formula; system; functional; remark; result
P-doped amorphous SiO2 (PSG) with eight Si atoms for every P atom (simulation cell Si₃₂P₄O₇₄); reaction P=O + H2O → P(OH)-OH of one molecule with one P=O bond, at one 1.45 Å bond picked for a low transition state and for a low product, with the attacked P bonded to 4 O, and the double bond's O to 1 P; r²SCAN+rVV10; "barely checked against measurements; the glass is a bond-switching model; probably about 0.2 eV too low, to judge by coupled cluster on molecules"; "transition-state energy (relative to the free gas and the empty glass) 0.78 eV; activation barrier (from the molecule's lowest state beside the bond) 1.18 eV"
amorphous Si3N4 with 4.3 NH2 and 4.3 NH per nm²; "reaction N-[C3H7Cl2Si]* + HfCl4 → N-HfCl3* + [C3H7Cl2Si]Cl at a full inhibitor layer of trichloro(propyl)silane (bound by Si(nPr)Cl3 + H* → SiC3H7Cl2* + HCl; 2.6 per nm²), 1.16 nm² cell"; HSE06-D3(BJ)//r²SCAN+rVV10; "not checked against measurements; a higher saddle may lie on the way; its edge-sharing tetrahedra may be unusually reactive; one patch of a glass that a learned potential made; the slab has a lower form"; "transition-state energy (relative to the separated reactants) 2.12 eV; activation barrier (from the adsorbed state) 2.89 eV"
porous organosilicate glass (SiCOH) with a CH3:Si ratio of 2:3 (Si₂₇C₁₈O₄₅H₅₄ model); reaction Si-CH3 + HCl → Si-Cl + CH4 of one molecule with one Si-CH3 bond, one bond chosen as representative, 1.84 Å long, coordination 3 O + 1 C at the attacked Si and 3 H + 1 Si at the leaving C, angles to the bond at that C 111°, 111°, 112°; PBE0-D3(BJ) on r²SCAN+rVV10 geometries; "barely checked against measurements; the glass is a bond-switching model; probably about 0.2 eV too low, to judge by coupled cluster on molecules"; "transition-state energy (relative to the free gas and the empty glass) 1.76 eV; activation barrier (from the molecule's lowest state beside the bond) 2.08 eV"
B- and P-doped silica glass with B:P:Si = 3:2:14 (simulated as Si₂₈B₆P₄O₇₅); reaction B-O + HF → B-F + H-O of one molecule with one B-O bond, one typical scissile bond of 1.36 Å, first coordination shell of the attacked B: 3 O, of the leaving O: 1 B and 1 Si subtending 127°; r²SCAN+rVV10; "barely checked against measurements; the glass is a bond-switching model; probably about 0.2 eV too low, to judge by coupled cluster on molecules; the attacked bond doesn't fully break"; "transition-state energy (relative to the free gas and the empty glass) 0.87 eV; activation barrier (from the molecule's lowest state beside the bond) 1.57 eV"
hydrogenated a-SiCN containing 39 atom % H (Si₃₆N₂₂C₂₈H₅₄ supercell); reaction Si-H + HCl → Si-Cl + H2 of one molecule with one Si-H bond, one site selected for low TS energy, d(Si–H) = 1.5 Å, attacked Si with 1 H, 2 N and 1 C neighbors, leaving H with 1 Si; rev-vdW-DF2 on r²SCAN+rVV10 geometries; "barely checked against measurements; the glass is a bond-switching model; probably about 0.2 eV too low, to judge by coupled cluster on molecules"; "transition-state energy (relative to the free gas and the empty glass) 0.51 eV; activation barrier (from the molecule's lowest state beside the bond) 0.15 eV"
amorphous Al₂O₃ with 7.2×10¹⁴ OH/cm²; "reaction Ru(tmm)(CO)3 → Ru(tmm)(CO)2* + CO (Ru(tmm)(CO)3 = tricarbonyl(trimethylenemethane)ruthenium) at a full inhibitor layer of acetylacetone (enol) (bound by Hacac + OH* → C5H7O2* + H2O; 3.6 per nm²), lateral cell area: 1.11 nm²"; ωB97M-V//r²SCAN+rVV10; "not checked against measurements; a higher saddle may lie on the way; a surface atom is drawn up, over an unknown barrier; an unconfirmed saddle; one patch of a glass that a learned potential made; the slab has a lower form"; "transition-state energy (relative to the separated reactants) 1.87 eV; activation barrier (from the adsorbed state) 2.52 eV; shift of the transition-state energy by the inhibitor (inhibited less uninhibited surface, each at its best site) 1.16 eV"
amorphous SiO2 with 4.1 OH per nm²; "reaction [C4H10O3P]* + Mo(cht)(CO)3 → [C4H10O3P]Mo(cht)(CO)2* + CO (Mo(cht)(CO)3 = tricarbonyl(cycloheptatriene)molybdenum) at a full inhibitor layer of butylphosphonic acid (bound by BuPO3H2 + OH* → PC4H10O3* + H2O; 3.4 per nm²), less one molecule per cell,, 1.45 nm² cell"; HSE06-D3(BJ)//r²SCAN+rVV10; "not checked against measurements; an unconfirmed saddle; one patch of a glass that a learned potential made; the slab has a lower form"; "transition-state energy (relative to the separated reactants) 0.62 eV; activation barrier (from the adsorbed state) 1.33 eV"
Si₂₂C₂₂O₃₃H₆₆ model of organosilicate glass (SiCOH) with a methyl-to-silicon ratio of 1; reaction Si-O + H2O → Si-OH + H-O of one molecule with one Si-O bond, one representative site, d(Si–O) = 1.62 Å, ∠Si–O–Si = 168°, attacked Si bound to 3 O + 1 C, leaving O to 2 Si; PBE0-D3(BJ) on r²SCAN+rVV10 geometries; "barely checked against measurements; the glass is a bond-switching model; probably about 0.2 eV too low, to judge by coupled cluster on molecules"; "transition-state energy (relative to the free gas and the empty glass) 1.29 eV; activation barrier (from the molecule's lowest state beside the bond) 1.43 eV"
amorphous HfO₂ with 6.7×10¹⁴ OH/cm²; "reaction O-H* + HfCp2Me2 → O-Hf(C5H5)Me2* + CpH (HfCp2Me2 = bis(cyclopentadienyl)dimethylhafnium) at a full inhibitor layer of trimethoxy(propyl)silane (bound by Si(nPr)(OMe)3 + H* → SiC5H13O2* + CH4O; 2.5 per nm²), less one molecule per cell,, lateral cell area: 1.19 nm²"; r²SCAN+rVV10; "not checked against measurements; from a constrained structure, not a true saddle; one patch of a glass that a learned potential made"; "transition-state energy (relative to the separated reactants) 1.85 eV; activation barrier (from the adsorbed state) 2.89 eV; shift of the transition-state energy by the inhibitor (inhibited less uninhibited surface, each at its best site) 1.88 eV"
amorphous InGaZnO₄ with 6.9×10¹⁴ OH/cm²; "reaction O-H* + Ru(EtCp)2 → O-Ru(EtCp)* + EtCpH (Ru(EtCp)2 = bis(ethylcyclopentadienyl)ruthenium) at a full inhibitor layer of butanethiol (bound by BuSH + OH* → C4H9S* + H2O; 5.2 per nm²), less one molecule per cell,, lateral cell area: 1.16 nm²"; HSE06-D3(BJ)//r²SCAN+rVV10; "not checked against measurements; a higher saddle may lie on the way; a lower path may exist; a spectator ligand has slipped on or left its metal; one patch of a glass that a learned potential made; the reference layer relaxed to a lower form; the slab has a lower form"; "transition-state energy (relative to the separated reactants) 3.99 eV; activation barrier (from the adsorbed state) 4.73 eV; shift of the transition-state energy by the inhibitor (inhibited less uninhibited surface, each at its best site) 3.27 eV"
bare Cu(111); "reaction HfCp(NMe2)3 → C11H22HfN3* + H* (by C-H scission; HfCp(NMe2)3 = (cyclopentadienyl)tris(dimethylamido)hafnium) at a full inhibitor layer of acetylacetone (enol) (bound by Hacac → C5H7O2* + ½ H2; 2.7 per nm²), 1.48 nm² cell"; r²SCAN+rVV10; "not checked against measurements; the inhibitors move aside, over an unknown barrier"; "transition-state energy (relative to the separated reactants) 0.72 eV; activation barrier (from the adsorbed state) 1.43 eV; shift of the transition-state energy by the inhibitor (inhibited less uninhibited surface, each at its best site) 1.36 eV"
Si(100)-(2×1), with one H on each dimer atom; "reaction [C4H9O3P]H* + Ru(EtCp)2 → [C4H9O3P]Ru(EtCp)* + EtCpH (Ru(EtCp)2 = bis(ethylcyclopentadienyl)ruthenium) at a full inhibitor layer of butylphosphonic acid (bound by BuPO3H2 + H* → PC4H10O3* + H2; 5.1 per nm²), less one molecule per cell,, 1.18 nm² cell"; HSE06-D3(BJ)//r²SCAN+rVV10; "not checked against measurements; a higher saddle may lie on the way"; "transition-state energy (relative to the separated reactants) 3.61 eV; activation barrier (from the adsorbed state) 4.36 eV"